DFT results

| formula | space group | functional | result |
|---|---|---|---|
| strontium vanadium bromide Sr$_3$VBr$_8$ | C222 | HSE06 | theoretical min. direct gap 4.25 eV |
| cesium tetrafluoromanganate(II) | I4/mmm | r²SCAN+U | theoretical min. direct gap 4.33 eV |
| BaZnSi$_3$O$_8$ | P$\bar{1}$ | HSE06 | theoretical min. direct gap 6.04 eV; theoretical E$_{gap}$ with SO coupling 6.03 eV |
| Mg$_3$FeAl$_{12}$Si$_4$O$_{24}$(BO$_3$)$_4$ | Pm | r²SCAN+U | theoretical min. direct gap 3.33 eV |
| TlHP$_2$O$_6$ | P$\bar{1}$ | HSE06 | theoretical min. direct gap 5.88 eV; theoretical E$_{gap}$ with SO coupling 5.39 eV; theoretical min. direct gap (incl. SOC) 5.69 eV |
| BaLaSe$_2$F | P4/nmm | HSE06 | theoretical min. direct gap 0.90 eV; theoretical E$_{gap}$ with SO coupling 0.76 eV; theoretical min. direct gap (incl. SOC) 0.76 eV |
| Co$_2$CrTi$_3$(PO$_4$)$_6$ | R3 | HSE06 | theoretical min. direct gap 1.46 eV |
| Cd2SiF8 | C2/m | HSE06 | theoretical min. direct gap 6.81 eV; theoretical E$_{gap}$ with SO coupling 6.13 eV |
| AgBiZrS4 | Imma | HSE06 | theoretical min. direct gap 1.49 eV; theoretical E$_{gap}$ with SO coupling 1.32 eV; theoretical min. direct gap (incl. SOC) 1.44 eV |
| Ba$_2$NbO(PO$_4$)$_2$F | P2$_1$ | HSE06 | theoretical min. direct gap 4.83 eV; theoretical E$_{gap}$ with SO coupling 4.83 eV |
| Ba3Rh2O9 | R-3c | HSE06 | theoretical min. direct gap 2.17 eV |
| magnesium gallium telluride MgGa$_2$Te$_4$ | I422 | HSE06 | theoretical min. direct gap 0.22 eV; theoretical E$_{gap}$ with SO coupling 0.00 eV |